DFT results

1. NaCdBr3 in R-3: r2SCAN+rVV10 enthalpy of formation -1.32 eV per atom
2. ScMgGe in Pnma, orthorhombic: r²SCAN magnetisation μ0M 0.087 T, Fermi-level spin polarization 11 %
3. Ni₁₀ZnP₃ in P3̄m1, trigonal: r²SCAN occupation n_3d per Ni atom 8.9, occupied Ni 3d band centre relative to EF -2.19 eV, occupation n_3d per Zn atom 10, occupied Zn 3d band centre relative to EF -7.15 eV, occupation n_3p per P atom 3.8, occupied P 3p band centre relative to EF -6.11 eV
4. KTl₂Ni₂F₇ in I4/mmm, tetragonal: r2SCAN+U calculated energy gap 4.14 eV